First-principles data

monoclinic Ni2Fe3Mn2 [C2/m, no. 12] / DFT (r2SCAN) (remark: not the ground state; doubtful: it includes the strain energy of another functional's geometry) / ΔH_f 0.32 eV/atom
Rh4Pt5 [I4/mmm] / r2SCAN+D3(BJ)-ATM / ΔH_f -0.02 eV/atom
monoclinic BiSb3S2Te4 [Pm, no. 6] / PET-OMat-S+D3(BJ) (machine-learned potential) / ΔH_f -0.20 eV/atom
monoclinic Ni4WMoSi6 [Pm, no. 6] / BLYP / ΔH_f -0.24 eV/atom
monoclinic Sn2NbTeS3Se2 [Cm, no. 8] / HSE06+D3(BJ) (remark: doubtful: it includes the strain energy of another functional's geometry) / ΔH_f -0.56 eV/atom
orthorhombic Mo10W3TiTa2 [Pmmm, no. 47] / hybrid DFT (HSE06) (remark: doubtful: it includes the strain energy of another functional's geometry) / ΔH_f -0.11 eV/atom
tetragonal SnIn4Zn3Ba2 [P-4m2, no. 115] / PET-OMat-S (machine-learned potential) / ΔH_f -0.34 eV/atom
Zr3NbAl2C2 [P3m1] / PET-OMAD-S (machine-learned potential) / ΔH_f -0.68 eV/atom
triclinic Sr3BaSb4H4 [P1, no. 1] / hybrid DFT (HSE06) (remark: doubtful: it includes the strain energy of another functional's geometry) / ΔH_f -0.68 eV/atom
orthorhombic Sn2RuY [Cmcm, no. 63] / MS0 (remark: doubtful: it includes the strain energy of another functional's geometry) / ΔH_f -0.64 eV/atom
K2Ag2GeSe4 [Fddd] / hybrid DFT (HSE06) / ΔH_f -0.74 eV/atom
MoTe2, sheet / MS0 / ΔH_f -0.27 eV/atom
La2YO3 [P-3m1] / BEEF-vdW (remark: doubtful: it includes the strain energy of another functional's geometry) / ΔH_f -2.92 eV/atom
tetragonal ZnCdGe2As4 [I-4, no. 82] / SG4 / ΔH_f -0.05 eV/atom
ScGaAl [Pnma] / DFT (r2SCAN) / ΔH_f -0.61 eV/atom
monoclinic RhTi2Si2 [C2/m, no. 12] / vdW-DF2 / ΔH_f -0.57 eV/atom
TlTaF6 [Fm-3m] / SevenNet-l3i5 (machine-learned potential) / ΔH_f -3.03 eV/atom
In8Sn3 [C2/m] / r2SCAN+D3(BJ)-ATM (remark: doubtful: it includes the strain energy of another functional's geometry) / ΔH_f 0.05 eV/atom
tetragonal SnPbSe2 [P4/nmm, no. 129] / mBEEF (remark: doubtful: it includes the strain energy of another functional's geometry) / ΔH_f -0.41 eV/atom
orthorhombic Ni3Cu4Mo [Pmm2, no. 25] / vdW-DF2 / ΔH_f 0.11 eV/atom
monoclinic AlCo2MnSc2 [C2/m, no. 12] / DFT (r2SCAN) (remark: doubtful: it includes the strain energy of another functional's geometry) / ΔH_f -0.35 eV/atom
Sc2CuGa2 [C2/m] / hybrid DFT (HSE06) (remark: doubtful: it includes the strain energy of another functional's geometry) / ΔH_f -0.60 eV/atom
Pb4CdTeS4 [Immm] / MACE-MPA-0 (machine-learned potential) / ΔH_f -0.47 eV/atom
SnMoSe3Te [Pm] / DFT (r2SCAN) (remark: doubtful: it includes the strain energy of another functional's geometry) / ΔH_f -0.22 eV/atom